Calculated properties

compound, symmetry, system, theory, remark, result
gaseous SnCl3(StBu)⁺, -, "doublet, cation of: (tert-butanethiolato)trichlorotin", ωB97X-D3(BJ), -, Sn–Cl distance (center to ligand) 2.258 Å; d(Sn–S) 2.498 Å; smallest chlorine–tin–chlorine angle 114 degrees; widest angle at tin between two Sn–Cl bonds 115 degrees; minimum Cl-Sn-S angle 100 degrees; largest Cl–Sn–S bond angle 108 degrees
interstitial H in non-crystalline In-Zn oxide of metal ratio In:Zn = 1:2, -, "sample #7 (156 atoms), Fermi level at the CBM, relative to ½H2", r2SCAN, a learned potential made the glass; not checked against measurements; the trap may ionise in a larger cell; includes a lasting rearrangement of the glass, "most-stable-site formation energy (charge -1, OH plus two adjacent trapped electrons) 0.30 eV"
SiClOC(CH3)(CHC(CH3)(O))* → SiOC(CH3)(CHC(CH3)(O))* + Cl* on the Si-terminated IrSi(011) surface (b < a < c), -, -, harmonic transition-state theory on rev-vdW-DF2, this method missed its lab check on barriers, "log10 of the rate constant of the forward reaction in s⁻¹ at 200 °C 8.2; log10 of the rate constant of the forward reaction in s⁻¹ at 300 °C 9.0; log10 of the rate constant of the forward reaction in s⁻¹ at 400 °C 9.5; log10(k_rev/s⁻¹) at 300 °C, per site at unit coverages 12.0"
tellurium interstitial embedded in the layer of an unsupported 2H-MoTe2 monolayer, -, -, rev-vdW-DF2, the same atoms are lower as another defect; not checked against measurements, "energy of formation when neutral, from solid tellurium 3.54 eV; E^f(q = 0) at the Mo-rich limit 3.80 eV; E^f(q = 0) at the Te-rich limit 3.54 eV"
Nd-substituted wurtzite AlN (16.7% cation-site substitution), -, "0 GPa, one Al40Nd8N48 quasirandom supercell, lowest of the unconstrained ferroelectric switching paths found, 48 formula units", HSE06 on r²SCAN+rVV10 geometries, the saddle is unconfirmed; 4f levels left out, calculated energy band gap (at the transition state) 3.74 eV
reaction Al(C2H5)(EtCp)* → Al(C2H5)* + (EtCp)* on Al/Ir-terminated IrAl(110), -, -, rev-vdW-DF2, -, "Al-C bond length in the transition state (breaking bond) 2.57 Å; ν‡ (magnitude of the imaginary frequency, fixed slab) 141 cm-1; net QTAIM charge on the adsorbate in the transition state 0.70 e; zero-point vibrational energy correction to the forward reaction barrier -0.03 eV"
β-Si3N4, -, "pair made of substitutional Al on the Si site and a N vacancy, charge -1, spin 1/2, on the N site with 3 Si at a mean 1.73 Å, about Cs symmetry, nucleus: Si with 3 N at 1.76 to 1.78 Å, with the most spin", PBEsol on HSE06 geometries, -, spin density integrated over the atom's Voronoi cell 0.279 electrons
amorphous In-Ga-Zn-O (In:Ga:Zn = 1:1:4), -, "O atom (of a hydroxyl; neighbours Zn at 2.07 Å (which has 4 O), In at 2.22 Å (5 O); H at 0.998 Å; 1.0 Å from the defect) at interstitial H (charge +1; as a hydroxyl; nearest metals Zn at 2.5 Å, In at 2.6 Å, Ga at 2.7 Å, In at 2.8 Å and Zn at 2.9 Å), 1 eV broadening, energies calibrated against the measured ZnO peak", LAK with a full core hole on r²SCAN geometries, not checked against measurements; a learned potential made the glass, "absolute height of the 1st of 4 peaks in the oxygen K-edge absorption spectrum 0.70 Mb; O K-edge XAS peak cross-section (peak 2 of 4) 0.71 Mb; σ_peak (O K-edge XAS, peak 3 of 4) 1.40 Mb; photoabsorption cross-section σ at O K-edge peak 4 of 4 0.42 Mb"
C49 TiSi2, Cmcm, "r2SCAN structure, axes a < c < b", r2SCAN, -, average carrier speed at the Fermi level 5.10 ×10⁵ m/s
Mo monomer on a monolayer of Cu strained pseudomorphically to Rh(111), -, -, PBEsol, "the same calculation in r2SCAN+rVV10 missed its lab check on metal adatoms; the adatom is metastable, as it's lower once it enters or rearranges the surface; it's partly embedded in the top layer; the added element's arrangement is assumed", atomic adsorption energy with respect to the isolated atom (negative means binding) -4.322 eV
tetragonal SrAg2Si2, I4/mmm, "(111) single crystal, transport along [1-10], fully diffuse surface scattering (p = 0)", r²SCAN + a Boltzmann size-effect model, not checked against measurements; its bulk resistivity comes from a calculation that missed its lab check, square-wire resistivity at 295 K and 5 nm linewidth 45.0 μΩ-cm; square-wire resistivity at 295 K and 10 nm linewidth 28.4 μΩ-cm; square-wire resistivity at 295 K and 20 nm linewidth 19.9 μΩ-cm
wurtzite AlN with Lu on 16.7% of the cation sites, -, "(0001) film at +2% biaxial strain, one quasi-random Al40Lu8N48 cell", r²SCAN+rVV10, not checked against measurements, open-circuit longitudinal sound velocity along the c axis 7.98 km/s